First-principles data

Calculations on the reaction Co(CH2CHCH2)(CO)3* → Co(CH2CHCH)(CO)3* + H* on Co/Si-terminated CoSi(100) precovered with 5.1 CH3 per nm² (1.56 nm² cell) with harmonic transition-state theory on r2SCAN+rVV10//rev-vdW-DF2 (remark: the same calculation in rev-vdW-DF2 missed its lab check on clean surfaces' barriers; the slab's lower magnetic state isn't used; may be too fast, as any rise to the separated fragments isn't counted) yield a log₁₀ of the forward rate constant kf (s⁻¹) at 200 °C of 6.9, a log₁₀ of the forward rate constant kf (s⁻¹) at 300 °C of 8.0, a log₁₀ of the forward rate constant kf (s⁻¹) at 400 °C of 8.7 and a log10(sr) at 300 °C, with sr the reactive sticking coefficient without blocking by the layer of -0.5. With rev-vdW-DF2, we obtain for the band of the Si-O stretch of OH bonded to Si (mixed with the bend of OH bonded to Si; motion of the slab's own bonds; the higher in wavenumber of 2 such; one mode per cell) at the reacting site after the step O-H* + O-SiMe2(NMe2)* → (O)2SiMe2* + HNMe2 (earlier: SiMe2(NMe2)2 binds at O-H and loses NMe2 as HNMe2) on amorphous SiO2 with a surface OH density of 4.1 nm⁻² (1.5 nm² cell) (remark: one small patch, and a learned potential made the glass; the product may have lower forms) an average length of the bonds undergoing the stretching vibration of 1.613 angstrom. Calculations on Si–N bond cleavage in Si(OH)3-NHSi(OH)3 (a silicon nitride cluster model) by HF2⁻ with NH4⁺ in aqueous solution (3 further explicit waters, etchant at 1 mol/L, its parts already together, an alternative to the lowest path found, associative path) with ωB97M-V/SMD//B3LYP-D4 (remark: this method missed its lab check; ωB97M-V's Si-N barriers are far below those from measured etch rates) yield a ΔG‡(25 °C, largest rise from reactants or any earlier minimum) of 51.8 kJ/mol. Calculations on a C3≡Si• dangling bond near the SiO2/4H-SiC(1-100) interface (0.2 Å into the 4H-SiC from interface 1, total charge 0, reaction: Si• + HF → Si-F + H) with r2SCAN + transition-state theory with a kT/h prefactor (remark: one path at one site in one model; the released atom ends up bonded, not free; a higher saddle may be missing; not checked against measurements) yield a base-10 logarithm of the zero-point-corrected forward rate in s⁻¹ at 125 °C of 2.2 and a base-10 logarithm of the zero-point-corrected forward rate in s⁻¹ at 400 °C of 6.8. Calculations on a Ca_Zr center in m-ZrO2 (charge -1, spin 1/2, about C1 symmetry, nucleus: O with 2 Zr at 2.12 to 2.22 Å and 1 Ca at 2.28 Å, with the most spin) with hybrid DFT (HSE06) (remark: this charge is never the stable one) yield a ¹⁷O principal hyperfine coupling constant (smallest in magnitude) of 84.2 MHz, a ¹⁷O principal hyperfine coupling constant (middle by magnitude) of 85.3 MHz, a largest-magnitude principal value of the ¹⁷O hyperfine tensor of -291 MHz and an A_iso^core(¹⁷O) of 106 MHz. Calculations on a Ga atom (with a share of the trapped electrons; neighbours O at 1.86, 1.97 and 2.11 Å; nearest metal Zn at 2.59 Å; 1.55 Å from the defect) at an O vacancy (charge 0; the missing O was bonded to 2 Ga and 1 Zn; nearest metals Ga at 1.6 Å, Zn at 1.7 Å, Ga at 2.8 Å, Zn at 3.0 Å and Ga at 3.2 Å) in amorphous oxide of Ga and Zn in the atomic ratio 1:1 with HSE06 ΔSCF on r2SCAN geometries (remark: not checked against measurements; a learned potential made the glass) yield a XPS chemical shift ΔEb of the Ga 2p level relative to its mean in the defect-free film of -0.43 eV. With DFT (r2SCAN), we obtain for a free-standing 1.08 nm thick (001) film of Al3 Zr1 (I4/mmm) (D023 structure, 7 atomic layers, both faces Al-terminated and cut 2.14 Å above the next Al/Zr layer) (remark: this method missed its lab check on elements' work functions) a work function Φ of 4.33 eV. With binary-encounter-Bethe (BEB) theory on G0W0 levels//ωB97X-D3(BJ), we obtain for gaseous GaOBr (name: bromooxogallium) (remark: this method missed its lab check) a maximum total electron ionization cross section σ_max of 8.58 Å². Calculations on the first transition state in the aqueous cleavage of the Ge-Ge bond of Ge(GeH3)(OH)2-GeH3 (a cluster model of germanium) by HF (6 further explicit waters, etchant at 1 mol/L, associative path; at this point: Ge-F forms) with ωB97M-V/SMD//B3LYP-D4 yield a Wiberg bond index of the Ge–Ge bond to the leaving group of 0.94, a partial charge on the central Ge from IAO population analysis of 0.91 e, a charge of the departing Ge atom in the intrinsic atomic orbital basis of 0.28 e and a bond order (Wiberg) of the nascent Ge–F bond of 0.12. With DFT (r2SCAN), we obtain for near-interface C_O plus F in an a-Al2O3/a-InGaZnO4 stack (2.8 Å into the amorphous InGaZnO4 from interface 1) (remark: one site in one model; includes a wider rearrangement of the stack; an unsure charge correction; not checked against measurements) a dissociation energy for release of a free F atom, EF = E_VBM of a-InGaZnO4 of 3.02 eV, a fluorine binding energy (positive when bound, relative to the free atom) for a midgap Fermi level in amorphous InGaZnO4 of 3.77 eV and an energy gain on capture of a free F atom (positive if bound), Fermi level at the a-InGaZnO4 conduction band minimum of 4.53 eV. With DFT (r2SCAN), we obtain for Cl trapped at a vacancy of Al in Al3 Ni2 (P-3m1) (the lowest of the inequivalent Al sites, Cl next to 3 Al and 1 Ni, host Ni displaced off the lattice sites) a minimum Cl-Al distance of 2.23 angstrom, a minimum Cl-Ni distance of 2.35 angstrom, a d(Cl–V_Al) with the vacancy at the nearest ideal Al site of 0.93 angstrom and a distance from Cl to the nearest Ni vacancy of 1.9 angstrom. Calculations on the etch step *AlCl + *OH + HF(g) → *AlCl-F + H2O(g) (HF turning OH into H2O) on surface-chlorinated α-Al2O3(0001) with terminal Cl and bridging OH coverages of 5.1 and 5.1 nm⁻², respectively (1.37 nm² cell) with rev-vdW-DF2//r2SCAN+rVV10 (remark: not checked against measurements) yield a reactant adsorption energy (negative if bound) of -0.46 eV and a reaction energy from separated reactants to separated products of -0.13 eV. With rev-vdW-DF2 on r2SCAN+rVV10 geometries, we obtain for the reaction Al-N + H2 → Al-H + H-N of one molecule with one Al-N bond in Al3O3N in the amorphous state (at the bond with the lowest transition state found) (remark: barely checked against measurements; a learned potential made the glass; probably about 0.2 eV too low, to judge by coupled cluster on molecules; the search is unsure in glasses with a metal) an E_act with respect to the molecule's most favorable state next to the bond of 0.58 eV. With HSE06-D3(BJ)//r2SCAN+rVV10, we obtain for the reaction NH2* + H2O2 → OOH* + NH3 (surface group's replacement) on (NH2 + H)/GaN(10-10) at a coverage of one NH2 on each surface Ga and one H on each surface N (0.99 nm² cell) (remark: not checked against measurements) a reactant adsorption energy (negative if bound) of -0.84 eV, a reaction energy from separated reactants to separated products of -0.43 eV, a ΔE_rxn (separated reactants → separated products, best site found) of -0.69 eV and an E(adsorbed products before desorption) − E(separated reactants) of 0.09 eV. With LAK on r2SCAN geometries, we obtain for an O atom (neighbours Ga at 1.81 Å (which has 4 O), Ga at 1.89 Å (4 O), Zn at 1.95 Å (4 O); 3.24 Å from the defect) at an O vacancy with one H 2.4 Å away (charge -1; as H on metal; the missing O was bonded to 1 In, 1 Ga and 2 Zn; the metals nearest to the vacant site are Zn at 1.5 Å, Zn at 1.6 Å, In at 2.0 Å, Ga at 3.0 Å and Ga at 3.6 Å) in a-In–Ga–Zn–O with cation ratio In:Ga:Zn = 1:1:2 (remark: such values missed their lab check; a learned potential made the glass; it may ionize in a larger cell; metals trap two of the electrons, and in HSE06 such forms are almost never as stable as charge +1; includes a lasting rearrangement of the glass; the sign means little, as η is near 1) a ¹⁷O quadrupole coupling C_Q (eQV_zz/h) of -4.23 MHz and an asymmetry parameter of the nuclear quadrupole interaction of 0.96. With RPBE//r2SCAN+rVV10, we obtain for the reaction NiI* + Cl* → NiClI(g) at the added Ni atom (originally bonded to 4 Cl) on (10-14) NiCl2 with one additional NiCl2 unit (1.44 nm² cell) (remark: not checked against measurements; its electronic state is in doubt) a ΔE_des of the etch product of 0.27 eV.